First-principles data

Pt2Al3 in P-3m1, No. 164, unsupported (10-10) film with a thickness of 1.9 nm, made, 16-atomic-layer slab, Al termination on both surfaces, 300 K, current ∥ [0001] by PBEsol on rescaled r²SCAN geometries (remark: not checked against measurements) -> ballistic Landauer conductance per unit width at μ − EF = -0.2 eV 7.69 G₀/nm, ballistic Landauer conductance per unit width at μ − EF = -0.1 eV 6.70 G₀/nm, ballistic Landauer conductance per unit width at μ − EF = +0.1 eV 5.81 G₀/nm, ballistic Landauer conductance per unit width at μ − EF = +0.2 eV 5.66 G₀/nm
the reaction BH3* → BH2* + H* on Mo(321) precovered with 3.0 (CH3)3CN per nm², 1.67 nm² cell by optB88-vdW//rev-vdW-DF2 (remark: not checked against measurements; the layer rearranges into a lower form than its reference; the layer has a lower arrangement that the search missed; the search may have missed a lower arrangement of the layer) -> energy of reaction with all species adsorbed separately -0.71 eV